Q: What does HSEsol give for a (100) film of BaPd₂Sb₂ (barium palladium antimonide) (around 7 angstroms thick, outermost palladium swapped out for nickel)?
A: The calculated band gap is 0.00 eV.

Q: What does r²SCAN+rVV10 give for La₃Sc₃As₂S (Cm, no. 8)?
A: The calculated band gap is 0.00 eV.

Task: estimate the vdW-DF3-opt2 result for the (110) facet of K₃Sb₂ (potassium antimonide) (C2/c, no. 15) (6.4 Å thick film).
Answer: calculated band gap 0.00 eV

Q: What does GGA-PBEsol give for the (010) facet of Y₃Pt₂PdIn₂Sn (Amm2, no. 38) (13.3 Å thick film)?
A: The calculated band gap is 0.00 eV.